Calculated properties

| Compound | Space group | Theory | γ_surf [J/m2] |
|---|---|---|---|
| Co5Al6(0 0 1) slab | Immm, no. 71 | r2SCAN | 2.21 |
| Cd3MnTe4(0 0 1) slab | Pmm2, no. 25 | r2SCAN+rVV10 | 0.54 |